SrH4O2I2 in C2/m; HSE06; cell parameter a 10.80 angstrom; b lattice parameter 9.921 angstrom; c-axis lattice parameter 4.837 angstrom
Ni2YSrGe4 in No. 5; r²SCAN; cell parameter a 4.234 angstrom; b lattice parameter 17.00 angstrom; c-axis lattice parameter 4.135 angstrom
Ru5Co in P-3m1, Ag substituting for Ru (site 5 of 5), 2.5% Ag; PBEsol; cell parameter a 2.675 angstrom; c-axis lattice parameter 25.07 angstrom; doped-site bond distance d_avg, averaged over the 12 nearest neighbours 2.690 angstrom; ΔV_atom/V_atom 0.464 %
Nb2IrCo3 in P63/mmc; r²SCAN; cell parameter a 4.770 angstrom; c-axis lattice parameter 8.072 angstrom